diamond (C), pair made of a lattice vacancy and Mg at a substitutional site, charge -3, spin 1/2, about Ci symmetry, nucleus: C with 4 C at 1.53 to 1.55 Å, 4.45 Å from the atom with the most spin, mean of 2 alike by HSE06 -> isotropic ¹³C hyperfine coupling constant 8.98 MHz, ¹³C anisotropic hyperfine parameter b (A∥ = a + 2b) 1.42 MHz, Voronoi spin population of the atom 0.010 electrons, spin-up minus spin-down s occupation in the atom's PAW sphere 0.001 electrons, site-projected net spin of p character (PAW sphere) 0.007 electrons
4H-SiC, interstitial Au, 4H polytype, charge 0, spin 1/2, about C1 symmetry, nucleus: C with 4 Si at 1.88 to 1.91 Å, 2.78 Å from the atom with the most spin by r²SCAN on HSE06 geometries (remark: this charge is never the stable one; in a test radical the isotropic part was over 25% off the all-electron value) -> isotropic ¹³C hyperfine coupling constant 22.4 MHz, ¹³C anisotropic hyperfine parameter b (A∥ = a + 2b) 3.07 MHz